Computed values

r²SCAN+U+rVV10 predicts that alpha-vanadium(IV) oxide sulfate (space group P4/n) (at 600 kelvin) has a frequency ω at which the normalized cumulative κ_L reaches 50% of 98 cm-1 and a frequency ω at which the normalized cumulative κ_L reaches 90% of 339 cm-1.
r²SCAN+rVV10 gives Ba6N2Te3 (space group R-3c) (at 300 kelvin) a frequency ω at which the normalized cumulative κ_L reaches 50% of 30 cm-1 and a frequency ω at which the normalized cumulative κ_L reaches 90% of 238 cm-1.
r2SCAN gives half-Heusler zirconium nickel tin (at 600 kelvin) a frequency ω at which the normalized cumulative κ_L reaches 50% of 94 cm-1 and a frequency ω at which the normalized cumulative κ_L reaches 90% of 175 cm-1.
r2SCAN gives Heusler SnZrRu2 (at 300 kelvin) a frequency ω at which the normalized cumulative κ_L reaches 50% of 122 cm-1 and a frequency ω at which the normalized cumulative κ_L reaches 90% of 190 cm-1.